First-principles data

harmonic transition-state theory on rev-vdW-DF2 predicts that the reaction Si3H8* → SiH3SiH2SiH2* + H* on Co/Si-terminated CoSi(100) precovered with 1.9 (Cp) per nm² (1.56 nm² cell) (remark: this method missed its lab check on clean surfaces' barriers; an adsorbate has partly split) has a common logarithm of the rate constant of the back reaction in s⁻¹ per site, at 300 °C and unit coverages of 7.0.
harmonic transition-state theory on optB88-vdW//rev-vdW-DF2 gives the reaction N2O* → NO* + N* on Ir(111) precovered with 1.9 (Cp) per nm² (1.61 nm² cell) (remark: the same calculation in rev-vdW-DF2 missed its lab check on clean surfaces' barriers; the layer has a lower arrangement that the search missed; the barrier may be too high, as the path starts above the reactants' lowest state; counts from the reactant's rearranged layer; the top may be too high, as its layer is in a higher form than the reactant's) a common logarithm of the rate constant of the back reaction in s⁻¹ per site, at 300 °C and unit coverages of -1.2 and a log10 of the reactive sticking coefficient at 300 °C, neglecting site blocking by the layer of -1.7.
harmonic transition-state theory on RPBE//rev-vdW-DF2 predicts that the reaction Ni(tmeda)Cl* + Al(CH3)3Cl* → Ni(tmeda)(CH3)Cl* + Al(CH3)2Cl* on Al/Ni-terminated NiAl(110) (tmeda: tetramethylethylenediamine) (remark: a bond is so stretched that an adsorbate may be little more than its pieces; only an estimate, as no saddle converged; further bonds break past the saddle) has a common logarithm of the rate constant of the back reaction in s⁻¹ per site, at 300 °C and unit coverages of -0.2.
harmonic transition-state theory on rev-vdW-DF2 predicts that RhCl(PF3)2* + B* → Rh(PF3)2* + BCl* on Rh(100) (remark: this method missed its lab check on barriers; a ligand is bound by another atom than usual; the barrier may be far too high, as the path may not begin at the reactant's lowest pose) has a common logarithm of the rate constant of the back reaction in s⁻¹ per site, at 300 °C and unit coverages of 7.7.
harmonic transition-state theory on rev-vdW-DF2 predicts that the reaction Cu(CF3C(O)CC(CF3)O)(cod)* → Cu(cod)* + CF3C(O)CC(CF3)O* on Cu(111) (cod: 1,5-cyclooctadiene) (remark: this method missed its lab check on barriers; a lower minimum than the products' lies just after the saddle; no saddle, as the path falls straight to the products) has a common logarithm of the rate constant of the back reaction in s⁻¹ per site, at 300 °C and unit coverages of 11.9.
harmonic transition-state theory on r²SCAN+rVV10//rev-vdW-DF2 gives the reaction Si3H8* + Cl* → SiH3SiH2SiH2* + HCl* on Si-terminated PtSi(011) (axes b < a < c) precovered with 6.3 Cl per nm² (1.58 nm² cell) (remark: the same calculation in rev-vdW-DF2 missed its lab check on clean surfaces' barriers) a common logarithm of the rate constant of the back reaction in s⁻¹ per site, at 300 °C and unit coverages of -1.0.
harmonic transition-state theory on optB88-vdW//rev-vdW-DF2 gives the reaction SiH2Cl2* → SiH2Cl* + Cl* on Ni/Si-terminated NiSi(111) precovered with 1.9 (Cp) per nm² (1.54 nm² cell) (remark: the same calculation in rev-vdW-DF2 missed its lab check on clean surfaces' barriers; getting through the layer probably has a higher barrier; only an estimate, as no saddle converged) a common logarithm of the rate constant of the back reaction in s⁻¹ per site, at 300 °C and unit coverages of -2.5 and a log10 of the reactive sticking coefficient at 300 °C, neglecting site blocking by the layer of -0.8.
harmonic transition-state theory on optB88-vdW//rev-vdW-DF2 gives the reaction Mo(PF3)2* → Mo(PF3)* + PF3* on Si-terminated Mo5Si3(110) (remark: the same calculation in rev-vdW-DF2 missed its lab check on barriers; a ligand is bound by another atom than usual; an earlier saddle may be higher) a common logarithm of the rate constant of the back reaction in s⁻¹ per site, at 300 °C and unit coverages of 1.3.
harmonic transition-state theory on rev-vdW-DF2 gives the dissociation of adsorbed H2O2 into 2 adsorbed OH on Mo(110) with 3.6 preadsorbed PF3 per nm² (1.12 nm² cell) (remark: this method missed its lab check on clean surfaces' barriers; a lower path, on which other bonds change too, may exist; no saddle, as the path falls straight to the products; may be too fast, as any rise to the separated fragments isn't counted; a reactant or product has no intact minimum) a common logarithm of the rate constant of the back reaction in s⁻¹ per site, at 300 °C and unit coverages of -34.7.
harmonic transition-state theory on optB88-vdW//rev-vdW-DF2 gives the elementary step HI* + F* ⟶ HF* + I* on F-precovered Ru(0001) at 11.8 F per nm² (1.02 nm² cell) (remark: the same calculation in rev-vdW-DF2 missed its lab check on clean surfaces' barriers; an adsorbed state may be short-lived; the barrier may be far too high, as the top wasn't joined to the reactant; a lower path, on which other bonds change too, may exist; no saddle, as the path falls straight to the products) a common logarithm of the rate constant of the back reaction in s⁻¹ per site, at 300 °C and unit coverages of -6.0.
harmonic transition-state theory on optB88-vdW//rev-vdW-DF2 predicts that adsorbed CH2C(CH)NH2 → adsorbed CH2C(CH)NH + adsorbed H on θ-CuAl2(101) with Al/Cu termination (remark: the same calculation in rev-vdW-DF2 missed its lab check on barriers; a pose that displaces a surface atom is lower) has a common logarithm of the rate constant of the back reaction in s⁻¹ per site, at 300 °C and unit coverages of 1.3.
harmonic transition-state theory on optB88-vdW//rev-vdW-DF2 predicts that Si2H6* scission to SiH3SiH2* + H* over Ni-terminated δ-phase Ni2Si (100) (lattice axes b < a < c) carrying 2.9 preadsorbed CH2CHCH2 per nm² (1.05 nm² cell) (remark: the same calculation in rev-vdW-DF2 missed its lab check on clean surfaces' barriers; the layer rearranges into a higher form than its reference, and a lower one may exist; an adsorbate has partly split) has a common logarithm of the rate constant of the back reaction in s⁻¹ per site, at 300 °C and unit coverages of 11.0.
harmonic transition-state theory on RPBE//rev-vdW-DF2 gives the reaction AlI4* → AlI3* + I* on Al-terminated Al3Ti(110) a common logarithm of the rate constant of the back reaction in s⁻¹ per site, at 300 °C and unit coverages of -0.4.
harmonic transition-state theory on RPBE//rev-vdW-DF2 predicts that the elementary step NH3(ads) + F(ads) → NH2(ads) + HF(ads) on D023-ZrAl3(110) (Al termination) has a common logarithm of the rate constant of the back reaction in s⁻¹ per site, at 300 °C and unit coverages of 7.7.
harmonic transition-state theory on rev-vdW-DF2 predicts that the decomposition of chemisorbed or physisorbed Hf(NH3)Br to surface-bound Hf(NH3) and Br on Hf/N-terminated HfN(100) (remark: this method missed its lab check on barriers; a lower minimum than the products' lies just after the saddle) has a common logarithm of the rate constant of the back reaction in s⁻¹ per site, at 300 °C and unit coverages of 12.6.
harmonic transition-state theory on RPBE//rev-vdW-DF2 predicts that the reaction CoCp(CO)2* + O* → Co(cyclo[CCHCHCHCH])(CO)2* + OH* on Co(0001) (remark: a ligand is bound by another atom than usual; an adsorbate's ring lies on the surface, and has nearly left its metal) has a common logarithm of the rate constant of the back reaction in s⁻¹ per site, at 300 °C and unit coverages of 6.8.